Computed values

Formula; Symmetry; Theory; Result
cubic Dy-Mg compound Dy₃Mg₁₃; Im-3m, cubic; PBE; "density ρ 3.35 g/cc; energy relative to competing phases 30 meV atom⁻¹; N(E_F) 0.82 per eV per atom"
tetragonal Zr-Ti-Mo-Cu compound Zr₅Ti₃Mo₂Cu₂; P4mm, tetragonal; r2SCAN; "density ρ 6.94 g/cc; energy of cohesion 5.18 eV per atom; N(E_F) 1.067 per eV per atom"
tetragonal cesium beryllium vanadium sulfide CsBeVS₄; I-4, tetragonal; r2SCAN+rVV10; "density ρ 3.05 g/cc; energy of cohesion 4.33 eV per atom"
tetragonal thallium strontium nickel oxide TlSr₂NiO₅; P4/mmm, tetragonal; r2SCAN; "density ρ 7.16 g/cc; energy of cohesion 4.62 eV per atom; N(E_F) 0.31 per eV per atom"